Calculated properties

With DFT (r2SCAN), we obtain for HfCu6Al6 in Immm, no. 71 a V_zz(Hf) of -3.58 ×10²¹ V/m², an asymmetry parameter of the electric field gradient at Hf of 0.19, a magnitude of the Hf quadrupole coupling constant of 292 MHz and a max. NQR freq. (Hf) of 62.3 MHz.
Calculations on V2Fe3Si in P63/mmc with DFT (r2SCAN) yield a V_zz(V) of -0.98 ×10²¹ V/m², an asymmetry parameter of the electric field gradient at V of 0.00, a magnitude of the V quadrupole coupling constant of 1.23 MHz, a max. NQR freq. (V) of 0.264 MHz, a V_zz(Fe) of -5.11 ×10²¹ V/m² and an asymmetry parameter of the electric field gradient at Fe of 0.14.